Computed values

According to r2SCAN+rVV10, KLi2CeSb2 (space group P-3m1) has a CBM effective mass of 1.40 m_0.

At the r2SCAN level, Sc5Ru4Zn (space group P4/mmm) shows a cell volume per atom of 16.8 A^3/atom.

According to r2SCAN+rVV10, Y8As3PTe3 (space group R-3m) has a Fermi-level density of states g(E_F) in the presence of SOC of 0.45 per eV per atom.

At the r2SCAN level, Ta2NbWCo2 (space group Fmm2) shows a bulk modulus K of 249 GPa.